DFT results

Task: estimate the DFT-PBEsol result for GaKMg2S4 in I-42m (remark: doubtful).
Answer: hole effective mass (harmonic mean over directions) 1.118 m₀

Q: What does DFT-r2SCAN give for Ge5SSe3Te in R3m (+1% biaxial strain parallel to (0001), zero out-of-plane strain)?
A: The average distance from each atom to its closest neighbor is 2.655 angstrom, the minimum first-shell distance around Te is 2.769 angstrom and the maximum first-shell bond length around tellurium is 3.289 angstrom.

Q: What does DFT-PBEsol give for MgSe2Zn in P-4m2 (4:4 superlattice)?
A: The cell volume per atom is 24 Å3/atom.

Q: What does DFT-PBEsol give for CN2Zn in R-3m (biaxially strained by -1.6% in the (11-20) plane)?
A: The E_strain is 5.487 meV atom⁻¹ and the mean biaxial stress (tension positive) is -4.830 GPa.